We ran DFT (r2SCAN) on an In atom (bonded to 6 O; 3.35 Å from the defect) at interstitial H (charge -1; as H on metal; nearest metals In at 1.9 Å, In at 2.0 Å, Ga at 2.8 Å, Ga at 3.0 Å and In at 3.3 Å) in amorphous oxide with a metal composition of In:Ga:Zn = 2:2:1 (remark: not checked against measurements; a learned potential made the glass; usually not the lowest form at this charge; without the cell's charged background, about 0.2 eV higher per unit of positive charge; with the core hole its sign may differ) and found that its initial-state chemical shift of the In 1s binding energy from its mean in the defect-free film is -0.46 eV and its In 1s binding energy shift in the initial-state approximation, relative to the same atom without the defect is -0.09 eV.
When the D513 Ni2Al3(11-20) / 7.4 F atoms per nm² / D513 Ni2Al3(11-20) junction (lower layer first, close-packed rows parallel) is calculated with RPBE (remark: the same calculation in r2SCAN missed its lab check; an idealized interface; a lower structure may exist), the work of separation at the weakest cut is 1.35 J/m².